{"formula": "GaN", "case": "Li(Ga) defect, charge-neutral, N↑ − N↓ = 2", "xc": "PBEsol", "remark": "from a small supercell, whose images affect the defect strongly; sensitive to a small gap between the defect's levels", "radial force constant kr between Li and each of its 2 nearest N neighbours [eV/Å²]": 1.3, "Li–N bond-stretching force constant k (3rd closest N atom) [eV/Å²]": 1.4, "spring constant along the line from lithium to the 4th closest nitrogen atom [eV/Å²]": 1.0}